B1WC gives Li4Tl2Al2SeS7 (P1) (remark: doubtful: it includes the strain energy of another functional's geometry) an alloy formation enthalpy from the I-4 parent compounds Li2TlAlSe4 and Li2TlAlS4 of 1.714 meV atom⁻¹.
SevenNet-0 (machine-learned potential) predicts that Al2Tl2Li4Se5S3 (P1) has an alloy formation enthalpy from the I-4 parent compounds Li2TlAlSe4 and Li2TlAlS4 of -0.036 meV atom⁻¹.